DFT-r2SCAN predicts that CoAl in Pm-3m (in tension along [100], other stresses relaxed) (remark: not checked against measurements; run without spin, though a magnetic state lies lower at the highest stress; approximate; only a few wavevectors were tested) has a Cauchy stress at the first lattice instability (soft-phonon type) of 24.2 GPa and a nominal tensile strain at the onset of instability of 26.2 %.